DFT results

crystal  space group  system  functional  remark  isotropic ¹⁷O hyperfine constant A_iso [MHz]  anisotropic ¹⁷O hyperfine coupling constant b (A∥ = a + 2b) [MHz]  ¹⁷O nuclear quadrupole coupling e²Qq/h [MHz]  EFG asymmetry parameter η  spin density integrated over the atom's Voronoi cell [electrons]  s-orbital spin population in the atom's PAW sphere [electrons]
α-Al2O3  #167  F substitutional on O paired with a C substitutional on O, charge 0, spin 1/2, about C1 symmetry, nucleus: O with 4 Al at 1.84 to 1.97 Å, 2.86 Å from the atom with the most spin  HSE06  -  -13.2  -3.32  2.41  0.70  0.021  0.002
monoclinic HfO2  -  Ti substitutional on Hf paired with a S substitutional on O, charge +1, spin 1/2, on the O site with 3 Hf at a mean 2.08 Å, about C1 symmetry, nucleus: O with 3 Hf at 2.07 to 2.13 Å, 3.05 Å from the atom with the most spin  HSE06  this charge is never the stable one  -6.39  -3.92  1.90  0.58  0.027  0.001